Computed values

glassy InGaZnO4, O atom (bonded to 2 In and 1 Ga; to 1 In and 2 Ga without the defect; 2.09 Å from the defect) at an O vacancy (charge +2; the missing O was bonded to 1 In and 2 Ga; nearest metals In at 2.1 Å, Ga at 2.6 Å, Ga at 2.7 Å, Ga at 2.8 Å and Zn at 3.0 Å) by r²SCAN (remark: such values missed their lab check; a learned potential made the glass; includes a lasting rearrangement of the glass) -> ¹⁷O NMR quadrupolar coupling parameter C_Q 5.69 MHz, quadrupolar asymmetry parameter ηQ 0.79
amorphous mixed oxide of indium, gallium and zinc in the atomic proportions 3:1:2, O atom (neighbours Zn at 1.89 Å (which has 4 O), In at 2.06 Å (5 O), In at 2.14 Å (5 O), In at 2.52 Å (6 O); 3.4 Å from the defect) at an O vacancy (charge 0; the missing O was bonded to 2 In, 1 Ga and 1 Zn; nearest metals In at 1.5 Å, In at 1.7 Å, Ga at 2.3 Å, Zn at 2.9 Å and Ga at 3.4 Å) by HSE06 ΔSCF on r2SCAN geometries (remark: not checked against measurements; a learned potential made the glass; includes a lasting rearrangement of the glass) -> O 1s chemical shift in binding energy, referenced to the average of all O sites in the defect-free film -0.25 eV
clean Ru(0001), trimethylaluminium adsorbed on a full inhibitor layer of (dimethylamino)trimethylsilane (bound by SiMe3(NMe2) → SiC5H14N* + ½ H2; 1.9 per nm²), less one molecule per cell,, 10 Pa gas pressure, 1.57 nm² cell by transition-state theory on rev-vdW-DF2//r2SCAN+rVV10 (remark: not checked against measurements; with estimated vibrations) -> log10 θeq of the intact molecule at 250 °C, neglecting reactions 0.0
IrAl (space group Pm-3m, cubic), unsupported nanowire of diameter 0.96 nm with its axis along [100], made, 16 atoms per unit cell, composition Al8Ir8 by RPBE on rescaled r2SCAN geometries -> density of states at the Fermi level 0.428 states/(eV atom)
the gas-phase ion-pair formation e⁻ + FCO → CF⁺ + O⁻ + e⁻ by r2SCAN-D4//ωB97X-D3(BJ) (remark: not checked against measurements) -> thermochemical onset at 0 K 15.07 eV
methylated amorphous SiO2 (a model of SiOCH), with 2.8 Si-CH3 and 1.4 OH per nm², reaction CH3O3S* + H2 → MeSO3H + H* at a full inhibitor layer of methanesulfonic acid (bound by MeSO3H + OH* → CH3SO3* + H2O; 0.7 per nm²), 1.45 nm² cell by r2SCAN+rVV10 (remark: one patch of a glass that a learned potential made; the slab may have a lower form) -> newly formed H-Si bond length in the product 1.47 angstrom
a-In-Ga-O (cation ratio In:Ga = 1:1), O atom (bonded to 3 In and 1 Ga; 3.14 Å from the defect) at an O vacancy (charge +2; the missing O was bonded to 2 In and 1 Ga; nearest metals In at 2.2 Å, In at 2.2 Å, Ga at 2.3 Å, Ga at 3.5 Å and Ga at 3.5 Å) by r²SCAN (remark: such values missed their lab check; a learned potential made the glass) -> ¹⁷O NMR quadrupolar coupling parameter C_Q 3.22 MHz, quadrupolar asymmetry parameter ηQ 0.38
reaction Ta(HN(CH3)2)(N(CH3)2)2(NH2)* → Ta(N(CH3)2)2(NH2)* + HN(CH3)2* on N-terminated ε-TaN(10-11) by harmonic transition-state theory on r2SCAN+rVV10//rev-vdW-DF2 (remark: the same calculation in rev-vdW-DF2 missed its lab check on barriers) -> log₁₀ of the forward rate constant kf (s⁻¹) at 200 °C 8.8, log₁₀ of the forward rate constant kf (s⁻¹) at 300 °C 9.6, log₁₀ of the forward rate constant kf (s⁻¹) at 400 °C 10.2, log10(k_rev/s⁻¹) at 300 °C, per site at unit coverages -2.6
amorphous mixed oxide of indium, gallium and zinc in the atomic proportions 1:1:2, Zn atom (bonded to 4 O at 1.92 to 2.05 Å), pristine structure from quench run 6 by HSE06 on r2SCAN geometries (remark: such values missed their lab check; a learned potential made the glass) -> ⁶⁷Zn C_Q -22.6 MHz
Si(110), with one H on each top Si atom, etch step (*Si)SiH3 + H(g) → *Si• + SiH4(g) (H• breaking the last Si-Si back bond; once the site has reacted with 2 H2), 1.25 nm² cell by rev-vdW-DF2//r2SCAN+rVV10 (remark: not checked against measurements; may include the relief of strain in an etched pit) -> reaction energy from separated reactants to separated products -2.05 eV, energy of reaction from infinitely separated reactants to surface-bound products prior to desorption -2.30 eV, desorption energy of the gas-phase product 0.25 eV
2H-WS2 (space group P63/mmc), Zr on W's site, in the growth that favours it most, with chemical potentials relative to the elements of -2.75 eV for Zr and -0.09 eV for W by r2SCAN+rVV10 with HSE06 band edges (remark: not checked against measurements) -> energy of formation for net charge 0 with the electron chemical potential at the VBM 1.61 eV, energy of formation for net charge -1 with the electron chemical potential at the VBM 1.96 eV, energy of formation for net charge -2 with the electron chemical potential at the VBM 2.76 eV, energy of defect formation with the Fermi level at the gap centre 1.17 eV
O/ML-MoS2 at 2.9 O per nm², reaction H2O(g) → O(surface) + H2(g), cell area 1.40 nm² by r2SCAN+rVV10 (remark: not checked against measurements; this coverage is unstable against its neighbours, or a lower structure was missed) -> ΔEr averaged over coverage from 0 to this value 1.96 eV
reaction NbCp2* + H* → Nb(Cp)* + CpH* on Si-terminated NbSi2(10-12) by harmonic transition-state theory on RPBE//rev-vdW-DF2 (remark: a lower path, on which other bonds change too, may exist; the barrier may be far too high, as the path may not begin at the reactant's lowest pose; only an estimate, as no saddle converged) -> log10 of the forward rate constant in s⁻¹ at 200 °C, per site at unit coverages 0.2, log10 of the forward rate constant in s⁻¹ at 300 °C, per site at unit coverages 2.5, log10 of the forward rate constant in s⁻¹ at 400 °C, per site at unit coverages 4.1, log10(k_rev/s⁻¹) at 300 °C, per site at unit coverages -8.8
MoI2 adsorbed on Mo(110) precovered with 6.2 O per nm², 1.12 nm² cell by rev-vdW-DF2 (remark: the layer rearranges into a higher form than its reference, and a lower one may exist) -> shortest bond between an Mo atom of the adsorbate and an Mo atom of the surface 2.46 angstrom, d(I_ads–Mo_surf), shortest 2.96 angstrom, longest Mo–I bond in the adsorbed species 2.80 angstrom
(0001) face of AlN with three quarters of its outermost aluminum atoms bound to NH2 and the remainder to NH3, surface N atom (bonded to 3 H and Al; donating 2 H bonds to N, donating an H bond to O; 0.1 Å below the adsorbate-free surface's top heavy atom) beside reacted hexafluoroacetylacetone (enol) (split into C5HF6O2 (with no bond to the surface) and H (on N)), adsorbate coverage of 1.00 per nm² by r2SCAN ΔSCF on r2SCAN+rVV10 geometries (remark: its lab check passed, but had no case like this; the slab has an unscreened polarization field; the slab's own field lowers the top's lines by roughly 0.55 eV against the substrate's; other products may be lower) -> N 1s BE (vs. E_vac of the adsorbate-free surface, one-point calibration to experiment) 403.04 eV, N 1s chemical shift referenced to the substrate's own N 1s line 2.34 eV, N 1s core-level shift excluding final-state screening, relative to the same line of the substrate 1.21 eV
180° DW on (100) in o-HfO2 (Pca21), under -3% biaxial strain in the plane perpendicular to the polar axis, tetragonal pattern retained, polar layers displaced by ½ unit cell by HSE06 on r2SCAN+rVV10 geometries (remark: not checked against measurements) -> calculated Eg (of a single domain, on the supercell's k-mesh) 6.04 eV, calculated Eg (with the walls, on the supercell's k-mesh) 5.99 eV, E_VBM − E_VBM(single domain) 0.07 eV, conduction band minimum relative to that of a single domain 0.02 eV
atomic Cu adsorbed on Cu(111) by rev-vdW-DF2 -> shortest bond between an Cu atom of the adsorbate and an Cu atom of the surface 2.38 angstrom
clean (100)-oriented TiN surface, reaction Mo(C6H6)2 → C12H11Mo* + H* (by C-H scission, on the surface's metal atoms) at a full inhibitor layer of aniline (bound by aniline → C6H6N* + ½ H2; 4.5 per nm²), 10 Pa gas pressure, 1.78 nm² cell by transition-state theory on rev-vdW-DF2//r2SCAN+rVV10 (remark: not checked against measurements; a spectator ligand has slipped on or left its metal; other bonds change too; with estimated vibrations) -> log10 kr (reverse reaction, kr in s⁻¹) at 250 °C 12.5
CHCH(O)CHCHC* dissociation into CCHCHCHO* and CH* on W(110) by harmonic transition-state theory on RPBE//rev-vdW-DF2 -> log₁₀ of the forward rate constant kf (s⁻¹) at 200 °C 9.9, log₁₀ of the forward rate constant kf (s⁻¹) at 300 °C 10.5, log₁₀ of the forward rate constant kf (s⁻¹) at 400 °C 10.9, log10(k_rev/s⁻¹) at 300 °C, per site at unit coverages -0.4
(213)-oriented niobium trialuminide surface (space group I4/mmm, tetragonal), outer planes as cut: Al/Nb/Al/Al at depths of 0.0/0.4/0.7/1.1 Å, axes: 3.8 × 3.8 × 8.6 Å by optB88-vdW//rev-vdW-DF2 (remark: not checked against measurements) -> electron work function 4.37 eV
amorphous In-Ga-Zn oxide (In:Ga:Zn = 2:1:2), Ga atom (neighbours O at 1.86, 1.89 and 1.90 Å; H at 1.53 Å; nearest metal In at 2.96 Å; 1.53 Å from the defect) at an O vacancy holding two H (charge 0; as two H on metals; the missing O was bonded to 3 In and 1 Ga; nearest metals Ga at 1.9 Å, In at 2.3 Å, In at 2.6 Å, In at 2.6 Å and Ga at 3.3 Å) by HSE06 on r2SCAN geometries (remark: such values missed their lab check; a learned potential made the glass) -> ⁷¹Ga QCC (C_Q) -24.9 MHz, quadrupolar asymmetry parameter ηQ 0.25
gas-phase reaction InCl2(acac) → InCl(acac) + Cl, acac: acetylacetonato by a collision-limit estimate on r2SCAN-D4//PBE0-D3(BJ) (remark: not checked against measurements) -> upper bound on log10(k∞/s⁻¹) at 200 °C -24.8, upper bound on log10(k∞/s⁻¹) at 300 °C -17.4, upper bound on log10(k∞/s⁻¹) at 400 °C -12.2
S substituting for Sc at the coincidence interface of Al3Sc(111) with Ti(0001), one solute atom per 0.87 nm², matched at 1:4 surface cells, rotated by 0°, Ti strained by -1.6% and -1.6% by r²SCAN (remark: not checked against measurements; an idealized interface, with no sites tried inside the Ti; the conductor would break within itself first) -> ΔEFS of a substitutional solute, bulk Al3Sc site to Al3Sc fracture surface (negative if bound) -2.12 eV
the reaction NH3* → NH2* + H* on Si-terminated C49-TiSi2(021) (axes a < c < b) by optB88-vdW//rev-vdW-DF2 (remark: the same calculation in rev-vdW-DF2 missed its lab check) -> activation barrier relative to the adsorbed reactant 0.64 eV, apparent activation energy relative to the gas-phase reactant -0.11 eV